Calculated properties

When thallium barium iodide (TlBaI₃) [Pnma, No. 62] (temperature: 250) is calculated with Boltzmann equation in PET-MAD, on a structure that the potential relaxed and DFT didn't, the relative weight of the Wigner coherence term in κ_lat at 250 K (BTE with an ML interatomic potential) is 38 %, the τ_4ph⁻¹/τ_tot⁻¹ for heat-carrying phonons at T = 250 K (machine-learned potential, Boltzmann equation) is 15 % and the cutoff MFP giving half of the total lattice thermal conductivity at 250 K by the BTE with a machine-learned force field is 7.8 nm.